Compound	System	Theory	Remark	Co 2p3/2 binding energy (referenced to the Fermi level, calibrated to one measured line) [eV]
Co(0001) (clean surface)	surface Co atom (bonded to 9 Co, and to Cl and W of the adsorbate; 0.1 Å above the adsorbate-free surface's top heavy atom; one of 2 alike) beside reacted WOCl4 (split into Cl3OW (on Co) and Cl (on Co)), adsorbed at an areal density of 1.19/nm²	PBEsol ΔSCF on r2SCAN+rVV10 geometries	its lab check passed, but had no case like this; its calibration, in a metal, may not carry over; other products may be lower; about the mean of a spin-split line	778.11